DFT results

Neutral V_C (site 3 of 4) in GeSi₄C₄Sn (space group #156) (30-atom cell, chemical potentials of the pure elements) was studied in LDA (remark: doubtful: it includes the strain energy of another functional's geometry), where its defect formation energy equals 2.49 eV. CaMgS₂ (112̄0) (space group #166) (3.8 Å slab) was studied in HSE06@PBE, where its theoretical E_gap equals 3.57 eV. An ultrathin sheet of MgSnBr₆ was studied in HSE06, where its theoretical E_gap equals 3.13 eV. A neutral H interstitial in L12 Ag3In (space group Pm-3m) (32-atom cell) was studied in PBEsol+D3(BJ) (remark: doubtful: the k-mesh, or the interpolation on it, may be too coarse), where its average DOS within approximately ±0.4 eV of the Fermi level equals 0.287 states/eV per atom. Ni_Ga in AlGa₃P₄ (space group #215) (site fraction 1/12) was studied in PBE (remark: doubtful: it includes the strain energy of another functional's geometry), where its substitution energy E_sub equals 1.74 eV. Within r2SCAN, a neutral Ti vacancy in Ti2HfCN2 (space group I4/mmm) (30-atom cell, from the pure elements) is found to have a defect formation energy of 3.62 eV. A neutral Rh-on-Li antisite in Li2RhPtGa4 (space group R-3m) (32-atom cell) was studied in r2SCAN+rVV10, where its average DOS within approximately ±0.4 eV of the Fermi level equals 0.299 states/eV per atom. InSn (101̄0) (space group #194) (4.0 Å slab) was studied in revPBE (remark: doubtful: it includes the strain energy of another functional's geometry), where its specific surface energy equals 0.32 J/m2. An ultrathin sheet of WS₃ (space group #130) (number of layers: 3) was studied in r2SCAN+D3(BJ), where its avg. NN distance r_NN equals 2.190 Å, its thickness d from the bottommost to the topmost atom equals 16.96 Å and its mean layer spacing equals 5.733 Å. A neutral Si vacancy in ε-FeSi (space group P213) (32-atom cell, Fe-rich) was studied in PBEsol, where its defect formation energy equals 2.08 eV. Li2Sb2Se3S (space group P1) was studied in PET-OMat-S (machine-learned potential), where its isotropic shear modulus μ (Hill approximation) equals 13.72 GPa, its Young's modulus (Voigt–Reuss–Hill average) equals 33.47 GPa, its frequency of the highest optical mode at Γ in the computed cell equals 279.5 1/cm, its Poisson's ratio (Hill) equals 0.220, its longitudinal sound velocity v_l (polycrystalline) equals 2.900 km/s and its speed of sound (shear waves, polycrystal) equals 1.738 km/s. TaNbO₅ (space group #10) was studied in PBEsol, where its E_f equals -2.71 eV/atom.